Simulation summary

[HSE] Lu2TlF7 (Cmmm, #65), (100) slab, 10.3-Å-thick slab: calculated band-gap energy = 6.43 eV
[rev-vdW-DF2] TiZnGa (P-6m2), (11-20) surface, 16.7 Å film: calculated band-gap energy = 0.00 eV
[rMS-RPBEl] LuVO3 perovskite, (001) slab, 5.1-Å-thick slab: magnetization M = 0.40 μB/atom
[HSE] inverse trirutile Cr2WO6 (P42/mnm, #136), neutral missing chromium atom (VCr), 36 atoms per supercell (remark: not the ground state): calculated widest DOS gap near the Fermi level EF = 0.710 eV, calculated HOMO-LUMO energy gap ΔEHL = 0.438 eV, net spin magnetization integrated over the cell = 18 μ_B, maximum local spin moment = 2.587 μ_B
[r²SCAN] Pt3NiAl2 (C2/m, #12), platinum-site silver (AgPt) (next to 6 Al, 2 Ni and 4 Pt), sublattice concentration 1/18: energy of substitution = 1.60 eV
[r2SCAN+rVV10+SOC] Ta3Al (Cmcm), (010) surface, 14.2 Å film: work function = 4.59 eV
[GGA-PBEsol] 211 MAX phase Ti2AlC, aluminum-site tin (SnAl), Sn doping level: 5.56%: density of states within about 0.4 eV of the Fermi energy = 0.399 states/eV per atom
[r²SCAN] Sr3CaN2H2 (R-3m): Debye temperature from elastic constants = 389.1 K
[BEEF-vdW] ordered Sn0.25Si0.75 (P-4m2, #115), tin-site bismuth (BiSn) (site 2 of 2), sublattice concentration 1/6: calculated HOMO-LUMO energy gap ΔEHL = 0.000 eV
[r²SCAN] Ag9Cu3Sn4 (Pm, #6), tin-site lead (PbSn) (site 4 of 4), sublattice concentration 1/8 (remark: doubtful): density of states within about 0.4 eV of the Fermi energy = 0.280 states/eV per atom
[r²SCAN] YGeS (I4/mmm, #139), (100) slab, 3.7-Å-thick slab: surface formation energy = 0.83 J m⁻²
[r2SCAN+SOC] Ca2ScPd3As4 (P-4m2), Zr substituting for Sc, 1 in 4: density of states within about 0.4 eV of the Fermi energy = 0.344 states/eV per atom
[HSE] ScPtGaAl, (110) film, about 12 Å thick (on the ordered crystal's own axes), with Ti for the outermost Sc: work function = 3.88 eV
[PET-MAD-S 1.6 (machine-learned potential)] MgCd2STe2 (Cm, #8), (010) slab, 6.6-Å-thick slab: surface formation energy = 0.37 J m⁻²
[HISS] V2CuGa (P21/m, #11), (010) slab, 7.8-Å-thick slab (remark: doubtful: it includes the strain energy of another functional's geometry): surface formation energy = 2.12 J m⁻²
[GAM] Au2In3, (0001) film, about 13 Å thick, with Pd for the outermost In (remark: doubtful): work function = 4.35 eV
[r²SCAN] Zr5C3N2 (C2/m, #12): density of states within about 0.4 eV of the Fermi energy = 0.224 states/eV per atom
[GGA-PBEsol] CdHg4S4Se (Imm2, #44): atomic volume = 26.0 Å³/atom
[r²SCAN] NaNpCO5 (Pmn21, #31): maximum local spin moment = 2.160 μ_B
[r²SCAN] Mg3Pd12Ag (P4/mmm), neutral H interstitial, 32-atom cell, from the pure elements: defect formation energy = -0.27 eV
[r²SCAN] Cd3S2Te (Imm2, #44), (010) slab, 12.8-Å-thick slab: CBM depth below vacuum = 4.18 eV
[r²SCAN] Y3CuSiSe7 (P63, #173), neutral missing yttrium atom (VY), relative to the pure elements, supercell of 24 atoms: defect formation energy = 7.80 eV
[r2SCAN+SOC] Zr3Au2In (P4/mmm, #123), neutral missing zirconium atom (VZr) (next to 8 Au and 4 Zr), relative to the pure elements, supercell of 24 atoms (remark: doubtful: it includes the strain energy of another functional's geometry): defect formation energy = 2.12 eV
[HSE] Hf2MnCo3 (R-3m, #166): density of states within about 0.4 eV of the Fermi energy = 0.411 states/eV per atom, degree of spin polarisation around EF = -4.51 %, maximum local spin moment = 3.263 μ_B
[HSE] Au5Cu, (010) thin film, film thickness ca. 8 Å, Miller–Bravais indices {11-20} in the hexagonal parent, Ag substitution at the outermost Au positions (remark: doubtful): density of states within about 0.2 eV of the Fermi energy = 0.315 states/eV per atom
[r2SCAN-L] TiIr2 (Cmmm), (100) surface, 7.7 Å film: density of states within about 0.2 eV of the Fermi energy = 0.882 states/eV per atom
[SevenNet-0+D3(BJ) (machine-learned potential)] Ba2ZnCdO2S2 (Cm, #8): atomic volume = 22.8 Å³/atom
[r2SCAN+rVV10] Ba5Co5O14 (P-3m1, #164), barium-site lanthanum (LaBa) (6-fold site), sublattice concentration 1/5: net spin magnetization integrated over the cell = 10 μ_B, maximum local spin moment = 2.808 μ_B
[LDA] SrTiF6 (strontium fluorotitanate) (R-3m, #166): directionally averaged hole effective mass (harmonic mean) = 2.857 mₑ
[r2SCAN+SOC] YScSb2 (R-3m, #166), antimony-site tin (SnSb), sublattice concentration 1/14 (remark: doubtful: it includes the strain energy of another functional's geometry): energy of substitution = 1.42 eV
[BEEF-vdW] Ag8Cu, (100) thin film, t_film ≈ 9 Å, surface ∥ parent {731}_cubic, outermost Ag → Au (remark: doubtful): density of states within about 0.2 eV of the Fermi energy = 0.262 states/eV per atom
[SOGGA] YbGa2Al2 (I4/mmm, #139), neutral missing gallium atom (VGa), 25 atoms per supercell: density of states within about 0.4 eV of the Fermi energy = 0.301 states/eV per atom